Calculated properties

Task: estimate the GGA-PBEsol result for the Hf3RhCu2(101) surface (P4/mmm) (9.2 Å thick layer).
Answer: workfunction 3.96 eV

Q: What does GGA-PBEsol give for a (10-11) thin film of IrPd2Sn4 (with a thickness of about 11 Å, orientation given in the ordered crystal's own axes)?
A: The workfunction is 4.32 eV.

Task: estimate the SOGGA result for the Pd4Ag5(001) surface (I4/mmm) (6.0 Å thick layer).
Answer: workfunction 4.73 eV

Task: estimate the HSE result for the CoAg3Cu2(100) surface (C2/m) (4.1 Å thick layer) (remark: doubtful).
Answer: workfunction 4.18 eV

Task: estimate the DFT-LDA result for a two-dimensional crystal of TiMoSeTe3 (C2/m) (thickness 1 layer) (remark: doubtful).
Answer: workfunction 5.31 eV

Task: estimate the GGA-PBEsol result for the Zr2ZnIn(110) surface (P4/mmm) (4.3 Å thick layer).
Answer: workfunction 3.75 eV

Q: What does HISS+SOC give for the Ir2AuSi2(101) surface (I4/mmm) (3.5 Å thick layer)?
A: The workfunction is 4.40 eV.

Task: estimate the r²SCAN result for the (010) surface of ScZrZn2 (Cmcm) (14.0 Å film).
Answer: workfunction 4.02 eV